Calculated properties

When a Mo2BaF8(0 1 0) slab in No. 71 (slab thickness = 12.5 Å) is calculated with r²SCAN+D3(BJ) (remark: not the ground state), the γ_surf is 0.23 J m⁻².
When a PtZr2Mg(1 1 0) slab in No. 99 (slab thickness = 4.7 Å) is calculated with DFT-PBEsol, the γ_surf is 1.51 J m⁻².
When Cu2Ag2Ba2Se3S in No. 8 is calculated with MACE-MPA-0 (machine-learned potential), the average volume per atom is 25.0 Å³/atom.
We ran r²SCAN+D3(BJ)-ATM on an Au3TiMg2(1 0 1) slab in No. 123 (slab thickness = 9.1 Å) (remark: doubtful) and found that its spin polarisation in the vicinity of the Fermi level is 27.19 %.
We ran DFT-r2SCAN on a NiCoLaAs2(1 0 0) slab in No. 119 (slab thickness = 6.1 Å) (remark: doubtful) and found that its work function Φ is 3.81 eV.
We ran rev-vdW-DF2 on InSbS in No. 8 and found that its average volume per atom is 27.9 Å³/atom.
When an AlYN2(0 1 0) slab in No. 33 (slab thickness = 14.0 Å) is calculated with DFT-HSE06, the mean nearest-neighbour distance is 1.947 Å, the distance between the top and bottom atomic planes of the slab is 12.50 Å and the minimum distance between any two atoms is 1.798 Å.
When RhPdLa2 in No. 6 is calculated with optB88-vdW, the average volume per atom is 25.2 Å³/atom.
We ran r²SCAN+D3(BJ)-ATM on a GaZn2Y(10-10) slab in No. 194 (slab thickness = 7.4 Å) and found that its γ_surf is 1.55 J m⁻².
When phosphorus incorporated on the tellurium sublattice (site 2 of 2) in SnY3Te2 in No. 15 (on 1 of 12 sublattice sites) is calculated with GAM (remark: doubtful: it includes the strain energy of another functional's geometry), the substitutional energy is -0.30 eV.
We ran DFT-HSE06 on Ba3In2P4 in C2/c and found that its length of lattice vector a is 14.04 Å, its lattice parameter b is 10.88 Å and its c is 7.119 Å.
We ran vdW-DF2 on indium incorporated on the aluminum sublattice (site 1 of 3) in Al5Ru6Ti in No. 12 (on 1 of 15 sublattice sites) and found that its N(E) within ~0.4 eV of E_F is 0.761 states/eV per atom.